Computed values

- CaMgAg₄ intermetallic [F-43m, no. 216]: r2SCAN meta-GGA plasma frequency 6.20 eV, square root of the mean-square Fermi velocity 8.12 ×10⁵ m/s, ρλ 11.3 ×10⁻¹⁶ Ω m²
- Ca₅Al₅Sn intermetallic [P-6m2, no. 187]: r2SCAN meta-GGA plasma frequency 2.59 eV, square root of the mean-square Fermi velocity 4.10 ×10⁵ m/s, ρλ 33.1 ×10⁻¹⁶ Ω m², plasma frequency along the direction where it is lowest 2.58 eV, ω_p,max 2.59 eV, product of resistivity and electron mean free path along the most favourable axis 31.4 ×10⁻¹⁶ Ω m²
- Y2Ni3RhGe4 [P-4m2]: r2SCAN meta-GGA plasma frequency 3.55 eV, square root of the mean-square Fermi velocity 4.19 ×10⁵ m/s, ρλ 17.4 ×10⁻¹⁶ Ω m², plasma frequency along the direction where it is lowest 2.87 eV, ω_p,max 3.85 eV, product of resistivity and electron mean free path along the most favourable axis 14.8 ×10⁻¹⁶ Ω m²
- Y₂Mg₃ intermetallic [P4/mmm, no. 123]: r2SCAN meta-GGA plasma frequency 2.44 eV, square root of the mean-square Fermi velocity 3.19 ×10⁵ m/s, ρλ 31.3 ×10⁻¹⁶ Ω m², plasma frequency along the direction where it is lowest 1.90 eV, ω_p,max 2.66 eV, product of resistivity and electron mean free path along the most favourable axis 26.9 ×10⁻¹⁶ Ω m²
- TiAgAl intermetallic [Cmcm, no. 63]: r2SCAN meta-GGA plasma frequency 3.49 eV, square root of the mean-square Fermi velocity 4.47 ×10⁵ m/s, ρλ 19.3 ×10⁻¹⁶ Ω m², plasma frequency along the direction where it is lowest 1.97 eV, ω_p,max 4.42 eV, product of resistivity and electron mean free path along the most favourable axis 13.0 ×10⁻¹⁶ Ω m²
- Zr6AlP2 [P-62m]: r2SCAN meta-GGA plasma frequency 2.31 eV, square root of the mean-square Fermi velocity 3.93 ×10⁵ m/s, ρλ 37.1 ×10⁻¹⁶ Ω m², plasma frequency along the direction where it is lowest 1.74 eV, ω_p,max 3.16 eV, product of resistivity and electron mean free path along the most favourable axis 20.2 ×10⁻¹⁶ Ω m²
- Sc₃ZnC (scandium zinc carbide) [Pm-3m, no. 221]: r2SCAN meta-GGA plasma frequency 2.39 eV, square root of the mean-square Fermi velocity 2.59 ×10⁵ m/s, ρλ 24.1 ×10⁻¹⁶ Ω m², current spin polarization -85 %
- MnFePt₂ intermetallic [Cmmm, no. 65]: r2SCAN meta-GGA plasma frequency 3.98 eV, square root of the mean-square Fermi velocity 4.14 ×10⁵ m/s, ρλ 14.2 ×10⁻¹⁶ Ω m², plasma frequency along the direction where it is lowest 3.04 eV, ω_p,max 4.85 eV, product of resistivity and electron mean free path along the most favourable axis 9.52 ×10⁻¹⁶ Ω m²
- La₆Ag₂O (lanthanum silver oxide) [P2₁/c, no. 14]: r2SCAN meta-GGA plasma frequency 1.64 eV, square root of the mean-square Fermi velocity 1.95 ×10⁵ m/s, ρλ 38.4 ×10⁻¹⁶ Ω m², plasma frequency along the direction where it is lowest 1.43 eV, ω_p,max 1.86 eV, product of resistivity and electron mean free path along the most favourable axis 32.6 ×10⁻¹⁶ Ω m²
- Ba2Mg4InSi3 [P-4m2]: r2SCAN meta-GGA plasma frequency 3.51 eV, square root of the mean-square Fermi velocity 6.38 ×10⁵ m/s, ρλ 31.9 ×10⁻¹⁶ Ω m², plasma frequency along the direction where it is lowest 0.77 eV, ω_p,max 4.27 eV, product of resistivity and electron mean free path along the most favourable axis 22.4 ×10⁻¹⁶ Ω m²
- PtAsTe₄ [C2/m, no. 12]: r²SCAN+rVV10 plasma frequency 5.75 eV, square root of the mean-square Fermi velocity 9.18 ×10⁵ m/s, ρλ 14.5 ×10⁻¹⁶ Ω m², plasma frequency along the direction where it is lowest 4.68 eV, ω_p,max 6.61 eV, product of resistivity and electron mean free path along the most favourable axis 11.6 ×10⁻¹⁶ Ω m²
- ScTi₃Ir₄ intermetallic [P4/mmm, no. 123]: r2SCAN meta-GGA plasma frequency 4.72 eV, square root of the mean-square Fermi velocity 3.76 ×10⁵ m/s, ρλ 10.1 ×10⁻¹⁶ Ω m², plasma frequency along the direction where it is lowest 3.75 eV, ω_p,max 6.22 eV, product of resistivity and electron mean free path along the most favourable axis 5.72 ×10⁻¹⁶ Ω m²
- ZrNb5Mo6 [Immm]: r2SCAN meta-GGA plasma frequency 7.41 eV, square root of the mean-square Fermi velocity 7.35 ×10⁵ m/s, ρλ 6.94 ×10⁻¹⁶ Ω m², plasma frequency along the direction where it is lowest 6.76 eV, ω_p,max 7.98 eV, product of resistivity and electron mean free path along the most favourable axis 6.05 ×10⁻¹⁶ Ω m²
- Ba₈IrAu₂ intermetallic [C2/m, no. 12]: r2SCAN meta-GGA plasma frequency 1.93 eV, square root of the mean-square Fermi velocity 3.38 ×10⁵ m/s, ρλ 48.2 ×10⁻¹⁶ Ω m², plasma frequency along the direction where it is lowest 1.78 eV, ω_p,max 2.13 eV, product of resistivity and electron mean free path along the most favourable axis 38.6 ×10⁻¹⁶ Ω m²
- Sr₈MgGa₂ intermetallic [C2/m, no. 12]: r2SCAN meta-GGA plasma frequency 1.42 eV, square root of the mean-square Fermi velocity 2.69 ×10⁵ m/s, ρλ 71.5 ×10⁻¹⁶ Ω m², plasma frequency along the direction where it is lowest 1.38 eV, ω_p,max 1.50 eV, product of resistivity and electron mean free path along the most favourable axis 65.7 ×10⁻¹⁶ Ω m²
- BaPd₄Ge (barium palladium germanide) [C2/m, no. 12]: r2SCAN meta-GGA plasma frequency 2.95 eV, square root of the mean-square Fermi velocity 3.66 ×10⁵ m/s, ρλ 23.0 ×10⁻¹⁶ Ω m², plasma frequency along the direction where it is lowest 2.50 eV, ω_p,max 3.53 eV, product of resistivity and electron mean free path along the most favourable axis 16.8 ×10⁻¹⁶ Ω m²